isolated system of one neutral tantalum atom and one neutral lead atom, lowest electronic state found, classical scattering, repulsive part of the potential, Ta projectile on a stationary Pb target, lab-frame energy | scalar-relativistic r2SCAN (remark: not checked against measurements) | elastic stopping cross section at 187 eV: 555 eV Å² | elastic stopping cross section at 562 eV: 1090 eV Å² | elastic stopping cross section at 1873 eV: 2130 eV Å² | elastic stopping cross section at 5620 eV: 3720 eV Å²